With DFT-PBE, we obtain for an InGaAlAs3(100) slab [Imm2] (4.2 Å film) a surface energy of 0.45 J/m2.
With PET-OMAD-S+D3(BJ) (machine-learned potential), we obtain for an ordered AlP0.5As0.5(11-20) slab [R3m] (6.0 Å film) a surface energy of 1.19 J/m2.